Calculated properties

formula & space group & system & functional & remark & result \\
\hline
α-cristobalite SiO2(101) with 4.9 single silanols per nm² & - & O atom (in C4H10AlO4; bonded to 2 O) of the adsorbed product of the step O-AlMe(OiPr)* + O3 → O-Al(OiPr)(OOOMe)* (earlier: AlMe2(OiPr) monomer binds at O-H and loses Me as CH4), coverage 0.61 per nm² & r²SCAN ΔSCF on r²SCAN+rVV10 geometries & not checked against measurements; the product may have lower forms; less sure, as electrons probably drifted into a level that the hole pulls down & core-level O 1s binding-energy shift (relative to O bonded to 2 O in gaseous O3) -6.63 eV; final-state (screening) part of the O 1s shift (relative to O bonded to 2 O in gaseous O3) -2.17 eV \\
sellaite (MgF$_{2}$) & - & Mg-site As, each chemical potential set to the energy per atom of the pure element & r²SCAN with HSE06 band edges & not checked against measurements & midgap formation energy 7.38 eV; preferred defect charge q with the electron chemical potential at mid-gap 1 e \\
SiO2 on 3C-SiC(001) & - & Si atom (bonded to 4 O at 1.61 to 1.64 Å; 4.0 Å into the amorphous SiO2 from the interface) in a stack & r²SCAN ΔSCF on HSE06 geometries & atoms' shifts narrowly missed their lab check; one small model of the interface; the frozen core made Si's shifts 12% too large in test molecules; includes this model's interface dipole & core-level Si 2p binding-energy shift (relative to the mean line inside the 3C-SiC) 2.81 eV \\
gas-phase DI channel e⁻ + LaI$_{3}$ → 2e⁻ + LaI$_{2}$⁺ + I & - & - & r²SCAN-D4//ωB97X-D3(BJ) & not checked against measurements; includes a large, rough spin-orbit shift & 0 K thermochemical limit for the reaction 9.78 eV \\
amorphous Ga-Zn oxide (Ga:Zn = 1:1) & - & Zn atom (bonded to 4 O; 2.27 Å from the defect) at interstitial H (charge -1; as a hydroxyl; nearest metals Zn at 2.3 Å, Ga at 2.3 Å, Ga at 2.5 Å, Ga at 3.2 Å and Zn at 3.3 Å) & DFT-r2SCAN & such values missed their lab check; a learned potential made the glass; it may ionize in a larger cell; metals trap two of the electrons, and in HSE06 such forms are almost never as stable as charge +1; includes a lasting rearrangement of the glass & ⁶⁷Zn quadrupole coupling constant (C_Q) -21.8 MHz; electric-field-gradient (EFG) asymmetry η 0.51 \\
perovskite-structured BaTiO$_{3}$ with 1 vacancy on the Ti sublattice and 2 on the O sublattice per 8 f.u. & - & lowest-energy ordering found, stress-free Cm structure, pseudocubic setting with a ≤ b ≤ c, clamped single-domain response at 0 K & DFT (LDA) & the same calculation in r2SCAN+rVV10 missed its lab check; seems to include a switch that may be irreversible; the cell is polar, so this may be a frozen ferroelectric's response & effective dielectric constant along the b axis over a ±1 MV/cm field range 117; b-axis induced polarization at E = 1 MV/cm (stiffer bias polarity) 8.82 μC/cm²; dielectric energy density at 1 MV/cm applied in the less easily polarised sense of the b axis 4.56 J/cm³; P(1 MV/cm) − P(0) along the softer sense of b 11.73 μC/cm²; stored energy density at 1 MV/cm along the b axis for the softer field polarity 4.68 J/cm³ \\
MoF$_{6}$ adsorbed on Mo(110) with an H precoverage of 10.7 nm⁻² & - & surface cell area 1.12 nm² & r²SCAN+rVV10//rev-vdW-DF2 & the same calculation in rev-vdW-DF2 missed its lab check on clean surfaces; a bond is so stretched that an adsorbate may be little more than its pieces; an adsorbed state may be short-lived; a ligand has nearly left the adsorbed molecule & energy of adsorption (negative = exothermic) -2.74 eV \\
monoclinic B$_{4}$C & Cm, #8 & W interstitial & DFT-HSE06 & a lower state may be missing; spin-orbit coupling matters here, and is left out; less sure for a partly filled d or f shell; a charge may not be stable; the host's gap may be too narrow; this method missed its lab check & double donor level (+/2+) above E$_{v}$ 1.52 eV; double donor level (+/2+) below E$_{c}$ 2.27 eV; donor level (0/+) above E$_{v}$ 1.57 eV; donor level (0/+) below E$_{c}$ 2.23 eV; triple acceptor level (3−/2−) above E$_{v}$ 3.65 eV; triple acceptor level (3−/2−) below E$_{c}$ 0.15 eV \\
CoCl$_{2}$/Co(0001) & - & - & detailed balance with unit sticking on rev-vdW-DF2 & this method missed its lab check on binding energies & desorption rate constant at 200 °C, log10(k/s⁻¹) -18.4; desorption rate constant at 300 °C, log10(k/s⁻¹) -12.3; desorption rate constant at 400 °C, log10(k/s⁻¹) -8.0 \\
clean Si$_{0.75}$Ge$_{0.25}$(001)-(2×1) at the in-plane lattice constant of Si (−1.0% strain) & - & reaction PH3(g) → PH2* + H* (dissociative adsorption) at the two atoms of one dimer (bare Si and bare Si), 2.36 nm² surface cell & r²SCAN+rVV10 & one random arrangement of the alloy & zero-point energy correction to the activation energy from the adsorbed state -0.09 eV; ZPE correction to the transition state energy, referenced to the separated reactants 0.00 eV; zero-point correction to E$_{ads}$ before reaction 0.09 eV; zero-point vibrational contribution to the energy of reaction, with the separated reactants as the zero of energy and the product as the final state 0.06 eV \\
elementary step HCO* + * → CH* + O* on Al$_{3}$Ta(110) with Al termination & - & - & harmonic transition-state theory on RPBE//rev-vdW-DF2 & - & lg(k$_{fwd}$/s⁻¹) at 200 °C 12.2; lg(k$_{fwd}$/s⁻¹) at 300 °C 12.4; lg(k$_{fwd}$/s⁻¹) at 400 °C 12.5; log10 of the reverse rate constant in s⁻¹ at 300 °C, per site at unit coverages -1.4 \\
InGaZnO4 & P2/m & Se on O's site, Ga and Zn ordered in rows, charge +3, spin 1/2, on the O site with 1 Ga and 3 In at a mean 2.15 Å, about C1 symmetry, nucleus: In with 6 O at 2.14 to 2.22 Å, 4.19 Å from the atom with the most spin & DD-PBE0 on HSE06 geometries & this charge is never the stable one & e²Qq/h of ¹¹⁵In 130 MHz; atomic spin population (Voronoi partitioning) 0.008 electrons \\
amorphous Ga2O3 & - & O atom (bonded to 3 Ga; 3.01 Å from the defect) at an O vacancy (charge +2; the missing O was bonded to 3 Ga; nearest metals Ga at 2.4 Å, Ga at 2.4 Å, Ga at 3.0 Å, Ga at 3.2 Å and Ga at 3.5 Å) & DFT-r2SCAN & not checked against measurements; a learned potential made the glass; includes a lasting rearrangement of the glass; without the cell's charged background, about 0.2 eV higher per unit of positive charge; with the core hole its sign may differ & ΔE$_{B}$(O 1s, initial state) with respect to the pristine-film O average 0.14 eV; change in the atom's initial-state O 1s binding energy on introducing the defect 0.13 eV \\
amorphous Si$_{3}$N$_{4}$ with surface densities of 4.3 NH$_{2}$ and 4.3 NH per nm² & - & reaction N-H* + IMe → N* and (IMe·H)* (IMe = 1,3-dimethylimidazol-2-ylidene), 1.16 nm² supercell & HSE06-D3(BJ)//r²SCAN+rVV10 & not checked against measurements; its edge-sharing tetrahedra may be unusually reactive; one patch of a glass that a learned potential made; the slab has a lower form & ΔE, separated reactants → adsorbed products -0.63 eV \\
baddeleyite-type HfO$_{2}$ & - & O vacancy, -2 charge state, total spin 1, O site with 4 bonds to Hf averaging 2.20 Å, approximate point group C1 & DFT-HSE06 & the ground state is unsure & net unpaired spin on all hafnium atoms combined 1.38 electrons; net unpaired spin on all oxygen atoms combined 0.62 electrons \\
Ni(dmap)2 adsorbed on Ni-terminated δ-Ni2Si(100) (axes b < a < c) precovered with 5.1 I per nm² & - & 1.57 nm² cell, dmap: 1-dimethylamino-2-propoxide & r²SCAN+rVV10//rev-vdW-DF2 & the same calculation in rev-vdW-DF2 missed its lab check on clean surfaces & energy of adsorption (negative = exothermic) -1.30 eV \\
AlCl_ads → Al_ads + Cl_ads on the (211) surface of rhodium & - & - & RPBE//rev-vdW-DF2 & - & intrinsic activation energy of the surface step, from the adsorbed reactant 0.61 eV; energy of the activated complex relative to the reactant in the gas phase -2.89 eV \\
orthorhombic Pca2₁ Hf$_{0.5}$Zr$_{0.5}$O$_{2}$ & - & (001) layer under equibiaxial strain of +3%, one Hf$_{16}$Zr$_{16}$O$_{64}$ special quasi-random cell, domain-wall-free switching with interchange of spacer and polar sublayers & HSE06 on r²SCAN+rVV10 geometries & - & calculated band gap E$_{g}$ (at the transition state) 5.8 eV \\
D024 ZrPt$_{3}$ & - & geometry optimized at the r²SCAN level & DFT-HSE06 & - & ballistic conductance per unit area across the (0001) plane 0.157 ×10¹⁵ S/m²; ballistic conductance per unit area across the (10$\bar{1}$0) plane 0.0984 ×10¹⁵ S/m²; ballistic conductance per unit area across the (11$\bar{2}$0) plane 0.0984 ×10¹⁵ S/m²; ballistic conductance per unit area across the (10$\bar{1}$1) plane 0.113 ×10¹⁵ S/m² \\
reaction C6H6* → cyclo[CCHCHCHCHCH]* + H* on Si-terminated TiSi(210) (axes b < c < a) & - & - & RPBE//rev-vdW-DF2 & the reactant is unbound in this method, so this means little & intrinsic activation energy of the surface step, from the adsorbed reactant 1.13 eV \\
hexagonal Lu$_{8}$Te & P$\bar{6}$2m, #189 & geometry optimized at the r²SCAN level & r²SCAN + Boltzmann transport with a constant relaxation time & this method missed its lab check on Hall coefficients for a constant mean free path; a component's sign depends on the scattering that is assumed; so anisotropic that a polycrystal's value can lie far from the mean & ordinary Hall coefficient R$_{0}$ at 295 K in a weak field parallel to a (negative for electron-like carriers) -4.08 ×10⁻¹⁰ m³/C; ordinary weak-field Hall coefficient at 295 K with the field along the c axis (negative for electron-like carriers) -40.0 ×10⁻¹⁰ m³/C; direction-averaged initial slope dρ_H/dB of the ordinary Hall resistivity at 295 K (negative if electron-like) -16.0 ×10⁻¹⁰ m³/C \\
CaAuAl & Pnma & r2SCAN structure, axes b < a < c & r²SCAN with spin–orbit coupling & - & ρ₀λ product along a (constant mean free path approximation) 29.9 ×10⁻¹⁶ Ω m²; ρλ along the b axis at constant λ 16.8 ×10⁻¹⁶ Ω m²; ρλ along the c axis at constant λ 21.5 ×10⁻¹⁶ Ω m²; resistivity scaling figure of merit ρλ (constant-λ approximation, from orientation-averaged σ) 21.5 ×10⁻¹⁶ Ω m² \\
rock salt GaN with Zn on 8.33% of the cation sites and Ta on 4.17% of the cation sites & - & stress-free, one quasi-random Ga42Zn4Ta2N48 cell & DFT (LDA) & the same calculation in r2SCAN+rVV10 missed its lab check & relative energy with respect to the wurtzite phase 777.1 meV per formula unit \\
cubic CoAl & Pm$\bar{3}$m, #221 & freestanding [110]-oriented nanowire, 0.66 nm in diameter,, 12-atom Al$_{6}$Co$_{6}$ repeat unit & RPBE on rescaled PBEsol geometries & - & largest local magnetic moment on any atom 1.40 μ_B; minimum local magnetic moment (negative if antiparallel to the largest) -0.04 μ_B; Σμ_i over all atoms in the 12-atom cell 5.57 μ_B \\